First-principles data

When a Zn atom (bonded to 4 O; 3.43 Å from the defect) at an O vacancy holding one H (charge -1; as H on metal; the missing O was bonded to 3 Ga; nearest metals Ga at 1.7 Å, Ga at 1.8 Å, Ga at 2.2 Å, Zn at 2.9 Å and Ga at 3.1 Å) in amorphous GaZnO_x (Ga/Zn = 2/1) is calculated with HSE06 on r2SCAN geometries (remark: such values missed their lab check; a learned potential made the glass; metals trap two of the electrons), the C_Q (e²qQ/h) of ⁶⁷Zn is 22.8 MHz. We ran LAK on r2SCAN geometries on a Zn atom (bonded to 4 O; 2.63 Å from the defect) at an O vacancy with one H 2.3 Å away (charge -1; as H on metal; the missing O was bonded to 1 Ga and 3 Zn; the metals nearest to the vacant site are Zn at 1.3 Å, Ga at 1.5 Å, Zn at 2.0 Å, Zn at 2.4 Å and Zn at 3.5 Å) in amorphous GaZnO_x (Ga/Zn = 1/5) (remark: such values missed their lab check; a learned potential made the glass; metals trap two of the electrons, and in HSE06 such forms are almost never as stable as charge +1; the sign means little, as η is near 1) and found that its C_Q (e²qQ/h) of ⁶⁷Zn is -17.3 MHz.